Computed values

When Pt6CdSn [P4/mmm] is calculated with DFT-r2SCAN, the calculated SOC-corrected band gap is 0.00 eV.

When Ca2LiO6Ru [P21/c, no. 14] is calculated with DFT-r2SCAN, the Li-site Vzz is -0.07 ×10²¹ V/m², the ηQ(Li) is 0.61, the absolute value of the nuclear quadrupole coupling constant of lithium is 0.070 MHz, the position of the highest-frequency peak in the lithium NQR spectrum is 0.037 MHz, the Ca-site Vzz is -1.76 ×10²¹ V/m² and the ηQ(Ca) is 0.37.

When O8SnZr3 [I-42m, no. 121] is calculated with r2SCAN shifted to the HSE06 gap, the no(589 nm) is 2.20 and the n (E ∥ c, λ = 589 nm) is 2.11.

When CoNi3 [I4/mmm, no. 139] is calculated with DFT-r2SCAN, the reflectance (λ = 450 nm) is 67 %, the reflectance (λ = 550 nm) is 67 %, the reflectance (λ = 633 nm) is 67 % and the reflectance (λ = 650 nm) is 67 %.

When O4SeTl [R-3, no. 148] is calculated with DFT-HSE06, the calculated band gap Eg is 3.14 eV.

We ran r2SCAN+rVV10 on Cl5LiNp [C2/c, no. 15] and found that its hull distance is 47 meV per atom, its atomisation energy per atom is 4.00 eV/atom, its density ρ is 3.46 g/cm³ and its ΔEf with SOC is -2.123 eV/atom.

We ran DFT-r2SCAN on Ni3Y4Zn [Pmm2, no. 25] and found that its small-sphere absorption in water over the 400–700 nm range is 20 μm²/μm³ and its small-sphere absorption in water over the 700–1350 nm range is 5.5 μm²/μm³.

When Ca3O12Se4Zn [I41/a, no. 88] is calculated with DFT-r2SCAN, the Zn-site Vzz is -0.97 ×10²¹ V/m², the ηQ(Zn) is 0.00, the absolute value of the nuclear quadrupole coupling constant of zinc is 2.87 MHz, the position of the highest-frequency peak in the zinc NQR spectrum is 0.861 MHz, the Se-site Vzz is -34.9 ×10²¹ V/m² and the ηQ(Se) is 0.08.

When BaSiSnZn2 [I4mm, no. 107] is calculated with DFT-r2SCAN, the mean Bader basin volume V_Bader of Ba is 26.2 Å3, the mean Bader basin volume V_Bader of Zn is 18.0 Å3, the mean Bader basin volume V_Bader of Sn is 29.0 Å3 and the mean Bader basin volume V_Bader of Si is 24.3 Å3.

When AuPbPr [P63/mmc, no. 194] is calculated with DFT-r2SCAN, the lightness in the CIE L*a*b* color space is 75, the CIELAB a* (+ red, − green) is 3, the CIE b* is 2 and the C* is 4.

When LaYCu2O2Se2 [P4mm] is calculated with DFT-r2SCAN, the 3d orbital population per Cu atom (occupied states) is 9.8, the copper 3d band centre (filled states only, valence band top at zero) is -2.11 eV, the 2p orbital population per O atom (occupied states) is 4.8, the oxygen 2p band centre (filled states only, valence band top at zero) is -3.90 eV, the 4p orbital population per Se atom (occupied states) is 4.9 and the selenium 4p band centre (filled states only, valence band top at zero) is -3.66 eV.

When CoLaN3 [P-1, no. 2] is calculated with r2SCAN shifted to the HSE06 gap, the refractive index n (λ → ∞) is 3.66, the electronic part of the relative permittivity (εel) is 13.4, the real refractive index (589 nm) is 4.20, the long-wavelength birefringence is 1.917, the birefringence Δn at 589 nm is 2.891 and the E_onset (direct absorption, α = 1/μm) is 1.19 eV.

We ran r2SCAN+U on CrF6Li2Mg [P1, no. 1] and found that its magnetisation μ0M is 0.44 T.

When Al2CaF8 [C2/c, no. 15] is calculated with DFT-r2SCAN, the average net Bader charge per Ca atom is 1.72 e, the average net Bader charge per Al atom is 2.64 e and the average net Bader charge per F atom is -0.87 e.

When LiO7P2Ti [P21, no. 4] is calculated with r2SCAN+U, the elastic constant C44 is 61.1 GPa, the elastic constant C55 is 38.0 GPa, the elastic constant C66 is 61.4 GPa, the elastic constant C15 is -24.2 GPa, the elastic constant C25 is -27.0 GPa and the elastic constant C35 is -24.0 GPa.

When Sr7Ir4O19 [P-1] is calculated with DFT-r2SCAN, the spacing between the uppermost valence band and the next one of like spin is 0.00 eV.

We ran DFT-r2SCAN on V5Ni7 [C2/m] and found that its plasma frequency ωp is 2.27 eV, its Fermi velocity vF (rms) is 1.70 ×10⁵ m/s, its bulk resistivity × electron mean free path is 17.7 ×10⁻¹⁶ Ω m², its minimum plasma frequency is 1.84 eV, its maximum plasma frequency is 2.58 eV and its figure of merit ρλ along the optimal transport axis is 13.5 ×10⁻¹⁶ Ω m².

We ran r2SCAN + SOC on O9P2Sb2Zn [P212121, no. 19] and found that its valence-band spin splitting Δv is 4 meV and its magnitude of the conduction-band spin splitting is 0.00 meV.

We ran r2SCAN+U on Mn2O24P6SbV3 [P1, no. 1] and found that its density-of-states mass of conduction electrons is 12 m0, its NC (300 K) is 1.1e+21 cm^-3, its energy offset of the next same-spin conduction band is 0.12 eV, its separation between the spin-up and spin-down conduction band minima is 0.11 eV, its density of states effective mass of holes is 12 m0 and its 300 K effective density of valence-band states NV is 1e+21 cm^-3.

We ran DFT-r2SCAN on BaO2Zn [Pna21, no. 33] and found that its density-of-states mass of conduction electrons is 0.38 m0, its NC (300 K) is 5.9e+18 cm^-3, its gap to the next-higher conduction band is 1.40 eV, its mh* is 6.1 m0, its density of states effective mass of holes is 12 m0 and its 300 K effective density of valence-band states NV is 1e+21 cm^-3.

We ran r2SCAN+U on CuO7SrV2 [Pnma, no. 62] and found that its magnetisation μ0M is 0.080 T.

We ran DFT-r2SCAN on InZn2Zr [P4/mmm, no. 123] and found that its small-sphere absorption in water over the 400–700 nm range is 12 μm²/μm³ and its small-sphere absorption in water over the 700–1350 nm range is 7.5 μm²/μm³.

We ran r2SCAN+rVV10 on C8H10MnN12 [P-1, no. 2] and found that its shear elastic modulus is 7.9 GPa, its Young's modulus (Y) is 20.6 GPa, its negative ratio of transverse to axial strain is 0.30, its density ρ is 1.77 g/cm³, its bulk modulus of elasticity is 14.0 GPa and its elastic anisotropy index Aᵁ is 7.8.

When Ga4La2Pt3Ti [P-4m2, no. 115] is calculated with DFT-r2SCAN, the DOS at EF with SOC is 0.60 per eV per atom.